DFT results

DFT (PBEsol) run on Ti4Nb3 in R-3m, no. 166 finished: lowest zone-center optical phonon frequency (negative if imaginary) = 25.17 1/cm